DFT results

Compound; Symmetry; Theory; Result
LaCuSnS3; No. 62; r2SCAN meta-GGA; "nearest neighbours (Cu–S) 2.28 Å; nearest neighbours (Sn–S) 2.71 Å; nearest neighbours (La–S) 2.83 Å"
FeTcF6; No. 2; r²SCAN+U; "nearest neighbours (Tc–F) 1.94 Å; nearest neighbours (Fe–F) 2.05 Å"
Ba2MnSe4; No. 62; r²SCAN+rVV10; "nearest neighbours (Mn–Se) 2.30 Å; nearest neighbours (Ba–Se) 3.23 Å"
RbTlTcBr6; No. 15; r²SCAN+rVV10; "nearest neighbours (Tc–Br) 2.52 Å; nearest neighbours (Tl–Br) 3.25 Å; nearest neighbours (Rb–Br) 3.35 Å"
WMoSe2S2; No. 156; r²SCAN+rVV10; "nearest neighbours (Mo–S) 2.42 Å; nearest neighbours (W–S) 2.42 Å; nearest neighbours (Mo–Se) 2.51 Å; nearest neighbours (W–Se) 2.52 Å"
AlHI; No. 2; r²SCAN+rVV10; "nearest neighbours (Al–H) 1.67 Å; nearest neighbours (Al–I) 2.61 Å"
Sr2AlSnS5; Cmc21; r2SCAN meta-GGA; "nearest neighbours (Al–S) 2.21 Å; nearest neighbours (Sn–S) 2.52 Å; nearest neighbours (Sr–S) 2.99 Å"
SiC6N4H8F6; Cmmm; r²SCAN+rVV10; "nearest neighbours (N–H) 1.03 Å; nearest neighbours (C–H) 1.08 Å; nearest neighbours (C–C) 1.40 Å; nearest neighbours (Si–F) 1.67 Å; nearest neighbours (H–F) 1.70 Å"
Mg3Au3Al2; P63/mcm; r2SCAN meta-GGA; "nearest neighbours (Al–Al) 2.66 Å; nearest neighbours (Mg–Au) 2.73 Å"
Ca2Au3Zn2; No. 12; r2SCAN meta-GGA; "nearest neighbours (Zn–Zn) 2.57 Å; nearest neighbours (Au–Zn) 2.64 Å; nearest neighbours (Ca–Au) 3.00 Å"
Ba8Ru3N8; C2/m; r2SCAN meta-GGA; "nearest neighbours (Ru–N) 1.81 Å; nearest neighbours (Ba–N) 2.72 Å"
CdSO3; No. 148; r2SCAN meta-GGA; "nearest neighbours (S–O) 1.54 Å; nearest neighbours (Cd–O) 2.25 Å"
CrVI6; No. 15; r²SCAN+U+rVV10; "nearest neighbours (V–I) 2.71 Å; nearest neighbours (Cr–I) 2.74 Å"
KTlFe2Cl8; No. 12; r²SCAN+U+rVV10; "nearest neighbours (Fe–Cl) 2.21 Å; nearest neighbours (K–Cl) 3.16 Å; nearest neighbours (Tl–Cl) 3.20 Å"
TlAcNb2O7; No. 123; r2SCAN meta-GGA; "nearest neighbours (Nb–O) 1.77 Å; nearest neighbours (Ac–O) 2.75 Å; nearest neighbours (Tl–O) 3.13 Å"
CaTiTeO6; No. 163; r2SCAN meta-GGA; "nearest neighbours (Te–O) 1.93 Å; nearest neighbours (Ti–O) 1.97 Å; nearest neighbours (Ca–O) 2.40 Å"
C17H20Br2O; P21; r²SCAN+rVV10; "nearest neighbours (C–H) 1.08 Å; nearest neighbours (C–O) 1.21 Å; nearest neighbours (C–C) 1.38 Å; nearest neighbours (C–Br) 2.01 Å"
Sr4BiAt5; C2/m; r²SCAN+rVV10; "nearest neighbours (Sr–Bi) 3.27 Å; nearest neighbours (Sr–At) 3.37 Å"
Ca2LaSe3; No. 71; r²SCAN+rVV10; "nearest neighbours (Ca–Se) 2.93 Å; nearest neighbours (La–Se) 2.99 Å"
Nd2Fe17N3; No. 166; r2SCAN meta-GGA; "nearest neighbours (Fe–N) 1.91 Å; nearest neighbours (Fe–Fe) 2.39 Å; nearest neighbours (Nd–N) 2.54 Å"
Ra(BF4)2; C2/m; r2SCAN meta-GGA; "nearest neighbours (B–F) 1.39 Å; nearest neighbours (Ra–F) 2.78 Å"
beta-BiF3; -; r2SCAN meta-GGA; nearest neighbours (Bi–F) 2.27 Å
C7H2Br2FN; No. 14; r²SCAN+rVV10; "nearest neighbours (C–H) 1.08 Å; nearest neighbours (C–N) 1.16 Å; nearest neighbours (C–F) 1.34 Å; nearest neighbours (C–C) 1.38 Å; nearest neighbours (C–Br) 1.88 Å"
Tl3Pa2PuTe6; No. 12; r²SCAN+rVV10; "nearest neighbours (Pa–Te) 3.11 Å; nearest neighbours (Pu–Te) 3.16 Å; nearest neighbours (Tl–Te) 3.40 Å"